formula & symmetry & system & measured & method & remark & result \\
\hline
hafnium zirconium oxide HfZrO4 & No. 65 & lanthanum substituting for zirconium & - & hybrid DFT (HSE06) & less sure for a partly filled d or f shell; a lower state may be missing; the host's gap may be too narrow; not checked against measurements & (+1/−1) transition level above the valence band 0.40 eV; (+1/−1) transition level below the conduction band 4.92 eV \\
beta-Si3N4 & P63/m & interstitial C, net spin 1 μB at charge -3 and 0 μB at charge -4, in a metastable form at charge -3 & - & DFT (r2SCAN) & one charge is never the lowest (negative U); the same atoms are lower as another defect; an unsure charge correction; this method missed its lab check & (−3/−4) transition level above the valence band 3.48 eV; (−3/−4) transition level below the conduction band 1.51 eV \\
h-BN & P63/mmc & Hf on B's site & - & hybrid DFT (HSE06) & spin-orbit coupling matters here, and is left out; less sure for a partly filled d or f shell; the host's gap may be too narrow; this method missed its lab check & (+1/0) donor level above the valence band 3.88 eV; (+1/0) donor level below the conduction band 1.63 eV; (0/−1) acceptor level above the valence band 4.71 eV; (0/−1) acceptor level below the conduction band 0.80 eV \\
gallium aluminum nitride GaAl7N8 & No. 8 & cadmium substituting for aluminum, chemically ordered alloy, 2a site, 4 N neighbors, mean bond length 1.90 Å & - & hybrid DFT (HSE06) & a lower state may be missing; the host's gap may be too narrow; not checked against measurements & (+1/0) donor level above the valence band 0.23 eV; (+1/0) donor level below the conduction band 5.00 eV; (0/−1) acceptor level above the valence band 0.93 eV; (0/−1) acceptor level below the conduction band 4.30 eV \\
OH occupying one S site in an unsupported 1T-phase PtS2 monolayer & - & - & - & hybrid DFT (HSE06) & such values missed their lab check & (+1/0) donor level above the valence band 1.39 eV; (+1/0) donor level below the conduction band 1.30 eV; ε(+1/0) − E_vac -5.62 eV; (0/−1) acceptor level above the valence band 2.22 eV; (0/−1) acceptor level below the conduction band 0.46 eV; ε(0/-1) − E_vac -4.79 eV \\
Ga-atom interstitial in amorphous SiCN:H film material with hydrogen concentration of 39 at.% & - & averaged over the lowest-energy site in each cell & - & PBEsol on r²SCAN geometries & not checked against measurements; the glass is a bond-switching model; inside a band & (+3/+1) transition level above the valence band -0.45 eV \\
monoclinic HfO2 & P21/c & Ba on Hf's site, net spin 0 μB at charge 0 and 1 μB at charge -1 & - & DFT (r2SCAN) & one charge is never the lowest (negative U); this method missed its lab check & (0/−1) acceptor level above the valence band 0.70 eV; (0/−1) acceptor level below the conduction band 3.89 eV \\
3C-SiC & - & hydrogen at an interstitial site & - & hybrid DFT (HSE06) & - & (+1/−1) transition level above the valence band 1.75 eV; (+1/−1) transition level below the conduction band 0.47 eV \\
selenium occupying one tungsten site in a single layer of 2H-WSe2 in vacuum with both in-plane lattice constants reduced by 2% & - & - & - & hybrid DFT (HSE06) & such values missed their lab check & (+1/0) donor level above the valence band 0.20 eV; (+1/0) donor level below the conduction band 1.95 eV; ε(+1/0) − E_vac -5.21 eV; (0/−1) acceptor level above the valence band 1.26 eV; (0/−1) acceptor level below the conduction band 0.89 eV; ε(0/-1) − E_vac -4.14 eV \\
wurtzite AlN & P63mc & W on Al's site, in its lowest form at each charge & - & hybrid DFT (HSE06) & not checked against measurements & (+2/+1) double donor level above the valence band 2.25 eV; ∂(ε(+2/+1) − E_VBM)/∂P -1 meV/GPa; pressure coefficient of E_C − ε(+2/+1) 45 meV/GPa \\
Si-I & - & iridium at an interstitial site, net magnetization 1 μB (q = 0), 0 μB (q = -1) & - & HISS & this method missed its lab check & (0/−1) acceptor level above the valence band 0.91 eV; (0/−1) acceptor level below the conduction band 0.51 eV \\
MgO & Fm-3m & N on O's site next to interstitial H, in its lowest form at each charge & - & hybrid DFT (HSE06) & not checked against measurements & (+1/0) donor level above the valence band 0.78 eV; ∂(ε(+1/0) − E_VBM)/∂P -8 meV/GPa; pressure coefficient of E_C − ε(+1/0) 72 meV/GPa \\
interstitial O in amorphous In-Ga-Zn oxide (In:Ga:Zn = 2:3:1) & - & at a site where it rests at charge 0 as a peroxide ion, with O bonded to In at 2.11 Å, In at 2.17 Å, and O bonded to In at 2.12 Å, In at 2.12 Å & - & HSE06 (relaxed in HSE06) & a learned potential made the glass; not checked against measurements, and a related check on crystals missed; one site in one model & (0/−2) transition level above the valence band 1.23 eV \\
zinc blende CdS & - & silver substituting for cadmium & CdS (P63mc): defect level above the valence band 260 meV (for Ag, acceptor) & DD-RSH-CAM & a charge may not be stable; less sure for a partly filled d or f shell; a lower state may be missing; this method missed its lab check & (+1/0) donor level above the valence band 0.61 eV; (+1/0) donor level below the conduction band 2.07 eV; (0/−1) acceptor level above the valence band 0.78 eV; (0/−1) acceptor level below the conduction band 1.90 eV \\
zinc blende AlSb & - & carbon at an interstitial site & - & G0W0 from r²SCAN + r²SCAN+rVV10 relaxation energies & a lower state may be missing; spin-orbit coupling matters here, and is left out; a charge may not be stable; not converged with the cell's size; not checked against measurements & (−1/−2) double acceptor level above the valence band 1.27 eV \\
zinc-blende GaP & F-43m & Zn on Ga's site & GaP (F-43m): defect level above the valence band 0.07 eV (for Zn, acceptor, approximate); GaP (zincblende, F-43m): defect level above the valence band 0.0697 eV (for Zn, acceptor, Ga site) & r²SCAN with HSE06 band edges + a hydrogenic model with r²SCAN's band mass & this method missed its lab check & (0/−1) acceptor level above the valence band 0.06 eV; (0/−1) acceptor level below the conduction band 2.20 eV \\
an adatom of Sn on free-standing monolayer 1T-SnS2 & - & - & - & r²SCAN+rVV10 & depends on the cell's size; such values missed their lab check & (+1/0) donor level above the valence band 1.36 eV; (+1/0) donor level below the conduction band 0.59 eV; ε(+1/0) − E_vac -5.75 eV \\
Y on W's site in free-standing monolayer 2H-WS2 & - & - & - & hybrid DFT (HSE06) & such values missed their lab check & (−1/−2) double acceptor level above the valence band 2.09 eV; (−1/−2) double acceptor level below the conduction band 0.27 eV; ε(-1/-2) − E_vac -4.03 eV \\
α-AlF3 & R-3c & Mo on Al's site & - & hybrid DFT (HSE06) & less sure for a partly filled d or f shell; the host's gap may be too narrow & (+2/+1) double donor level above the valence band 2.29 eV; (+2/+1) double donor level below the conduction band 8.25 eV; (+1/0) donor level above the valence band 4.50 eV; (+1/0) donor level below the conduction band 6.04 eV; (0/−1) acceptor level above the valence band 9.42 eV; (0/−1) acceptor level below the conduction band 1.11 eV \\
tungsten oxide WO3 & No. 14 & magnesium substituting for tungsten & - & DD-RSH-CAM & a charge may not be stable & (+1/0) donor level above the valence band 1.89 eV; (+1/0) donor level below the conduction band 1.98 eV; (0/−1) acceptor level above the valence band 2.11 eV; (0/−1) acceptor level below the conduction band 1.76 eV \\
ferroelectric orthorhombic ZrO2 & - & arsenic substituting for oxygen, 4a site, nearest neighbours 3 Zr + 1 O, d_avg = 2.23 Å & - & r²SCAN with HSE06 band edges & the host's gap may be too narrow; this method missed its lab check & (+3/+1) transition level above the valence band 2.60 eV; (+3/+1) transition level below the conduction band 2.90 eV \\
Ta on Hf's site in free-standing monolayer 1T-HfS2 & - & - & - & hybrid DFT (HSE06) & such values missed their lab check & (+1/0) donor level above the valence band 1.49 eV; (+1/0) donor level below the conduction band 0.69 eV; ε(+1/0) − E_vac -5.57 eV; (0/−1) acceptor level above the valence band 2.05 eV; (0/−1) acceptor level below the conduction band 0.13 eV; ε(0/-1) − E_vac -5.01 eV \\
nitrogen incorporated in place of oxygen in an amorphous In-Ga-O network (In-to-Ga ratio of 2 to 1) & - & oxygen site, original nearest neighbors: Ga 1.90 Å, In 2.03 Å, In 2.18 Å & - & hybrid DFT (HSE06) & a learned potential made the glass; not checked against measurements, and a related check on crystals missed; one site in one model & (+1/−1) transition level above the valence band 2.30 eV \\
Mo adatom at the S surface of suspended single-layer Janus 2H-MoSSe & - & - & - & dielectric-dependent range-separated hybrid r²SCAN & the same atoms are lower as another defect; such values missed their lab check & (+1/0) donor level above the valence band 1.69 eV; (+1/0) donor level below the conduction band 0.91 eV; ε(+1/0) − E_vac -4.65 eV \\
an extra Ru atom in silicon-rich hydrogenated amorphous silicon nitride (SiN:H) with 13% H & - & mean over cells' lowest sites & - & PBEsol on r²SCAN geometries & not checked against measurements; the glass is a bond-switching model; a charge between them is left out, as it didn't stay on the guest; inside a band & (+4/+2) transition level above the valence band -0.70 eV \\
GeAsSe & No. 52 & fluorine at an interstitial site & - & hybrid DFT (HSE06) & a lower state may be missing; this method missed its lab check & (+1/−1) transition level above the valence band 1.18 eV; (+1/−1) transition level below the conduction band 1.13 eV \\
quartz (SiO2) & No. 154 & niobium substituting for silicon, lowest-energy configuration for each charge state & - & hybrid DFT (HSE06) & not checked against measurements & (0/−1) acceptor level above the valence band 6.70 eV; ∂(ε(0/-1) − E_VBM)/∂P 30 meV/GPa; pressure coefficient of E_C − ε(0/-1) 75 meV/GPa \\
C-type Sc2O3 & - & fluorine-vacancy pair (F_O–V_O), lowest-energy configuration for each charge state & - & DFT (r2SCAN) & its two charges lie on unlike sites or axes; not checked against measurements & (+1/0) donor level above the valence band 4.19 eV; ∂(ε(+1/0) − E_VBM)/∂P 9 meV/GPa; pressure coefficient of E_C − ε(+1/0) 0 meV/GPa \\
Al7BN8 & Cm & W on Al's site, an ordered alloy, on the 4b site with 4 N neighbours at a mean 1.90 Å & - & r²SCAN with HSE06 band edges & spin-orbit coupling matters here, and is left out; less sure for a partly filled d or f shell; the host's gap may be too narrow & (+2/+1) double donor level above the valence band 2.70 eV; (+2/+1) double donor level below the conduction band 2.39 eV; (+1/0) donor level above the valence band 3.53 eV; (+1/0) donor level below the conduction band 1.56 eV; (0/−1) acceptor level above the valence band 3.90 eV; (0/−1) acceptor level below the conduction band 1.19 eV \\
indium aluminum nitride InAl7N8 & No. 8 & molybdenum at an interstitial site, ordered alloy & - & r²SCAN with HSE06 band edges & a lower state may be missing; less sure for a partly filled d or f shell; an unsure finite-size correction; the host's gap may be too narrow & (+4/+3) transition level above the valence band 0.71 eV; (+4/+3) transition level below the conduction band 3.82 eV; (+3/+2) triple donor level above the valence band 1.87 eV; (+3/+2) triple donor level below the conduction band 2.66 eV; (+2/+1) double donor level above the valence band 2.75 eV; (+2/+1) double donor level below the conduction band 1.78 eV \\
NH3 on S's site in free-standing monolayer 2H-MoS2 & - & - & - & rev-vdW-DF2 & the same atoms are lower as another defect; such values missed their lab check & (+1/0) donor level above the valence band 0.14 eV; (+1/0) donor level below the conduction band 1.58 eV; ε(+1/0) − E_vac -6.02 eV; (0/−1) acceptor level above the valence band 1.67 eV; (0/−1) acceptor level below the conduction band 0.06 eV; ε(0/-1) − E_vac -4.49 eV \\
rhenium substituting for tungsten in a free-standing 2H Janus WSSe single layer & - & - & - & dielectric-dependent range-separated hybrid r²SCAN & such values missed their lab check & (+1/0) donor level above the valence band 1.65 eV; (+1/0) donor level below the conduction band 1.12 eV; ε(+1/0) − E_vac -4.47 eV; (0/−1) acceptor level above the valence band 2.46 eV; (0/−1) acceptor level below the conduction band 0.30 eV; ε(0/-1) − E_vac -3.65 eV \\